Computed values

We ran DFT (r2SCAN) on Pd3Ir (No. 15) and found that its mean distance d_avg of the 12 nearest atoms from the Ir site is 2.743 Å.